FeLaB (space group P4/nmm)
functional: r2SCAN+rVV10
colour CIELAB (L*): 75
colour CIELAB (a*): 4
colour CIELAB (b*): 0.00
colour CIELAB (C*): 4